Calculated properties

1. AgAlTeSe in #24: r2SCAN+D4 (remark: doubtful: it includes the strain energy of another functional's geometry) energy of formation -0.55 eV/atom
2. ordered Ba1.5Ca0.5SnSb2 in #5: PBEsol energy of formation -0.79 eV/atom
3. ordered In0.2Al0.8Sb in #44: r2SCAN+D4 (remark: doubtful: it includes the strain energy of another functional's geometry) energy of formation -0.22 eV/atom
4. intermetallic TiAuAl in #107: HSE06 (remark: doubtful: it includes the strain energy of another functional's geometry) energy of formation -0.45 eV/atom
5. intermetallic CdIn8 in #139: PBEsol energy of formation 0.01 eV/atom
6. intermetallic BaCa4Zn in #123: HSE06 (remark: doubtful: it includes the strain energy of another functional's geometry) energy of formation -0.02 eV/atom
7. intermetallic Fe5CoNi4 in #83: HSE06 (remark: doubtful: it includes the strain energy of another functional's geometry) energy of formation -0.19 eV/atom
8. ScZrTe (scandium zirconium telluride) in #129: HSE06 (remark: doubtful: it includes the strain energy of another functional's geometry) energy of formation -0.84 eV/atom
9. ordered Hf0.5Zr0.5Pd2In in #187: PBEsol energy of formation -0.65 eV/atom
10. intermetallic Au5Ga2Sn2 in #2: r2SCAN+SOC (remark: doubtful: it includes the strain energy of another functional's geometry) energy of formation -0.15 eV/atom
11. TaNb2Ge2 (tantalum niobium germanide) in #127: r2SCAN+SOC (remark: doubtful: it includes the strain energy of another functional's geometry) energy of formation -0.46 eV/atom
12. intermetallic Mn3Fe5Co in #44: PBEsol energy of formation 0.07 eV/atom
13. ordered ZnSi0.75Ge0.25As2 in #5: r2SCAN energy of formation -0.22 eV/atom
14. Ti3Ir2PdZnIn2 in #38: MS-PBEl energy of formation -0.58 eV/atom
15. hexagonal YGaO3 in P63cm: PBEsol energy of formation -2.85 eV/atom
16. NbRuRhAl in P4mm: PET-OMat-S (machine-learned potential) energy of formation -0.61 eV/atom
17. ordered Mg0.5Cd0.5S0.5Te0.25Se0.25 in #6: PBEsol energy of formation -0.86 eV/atom
18. YScTi2V2Ir4 in C222: r2SCAN energy of formation -0.74 eV/atom
19. YSc4 in I4/mmm: rev-vdW-DF2 (remark: doubtful: it includes the strain energy of another functional's geometry) energy of formation 0.07 eV/atom
20. Ag2SiSe3 in #36: SevenNet-l3i5 (machine-learned potential) energy of formation -0.27 eV/atom
21. TiTe2 (titanium telluride) in #186: r2SCAN (remark: doubtful: it includes the strain energy of another functional's geometry) energy of formation -0.83 eV/atom; vs experiment: TiTe2 (P-3m1): formation enthalpy = -50.9 kcal/mol
22. Sn3SiSe6O2 in C222: SCAN+rVV10 (remark: doubtful: it includes the strain energy of another functional's geometry) energy of formation -0.46 eV/atom
23. Ti2Co2NiSi4 (titanium cobalt nickel silicide) in #164: MACE-MPA-0 (machine-learned potential) energy of formation -0.49 eV/atom
24. intermetallic Mg2Pd5Ag5 in #12: MS-PBEl (remark: doubtful: it includes the strain energy of another functional's geometry) energy of formation -0.27 eV/atom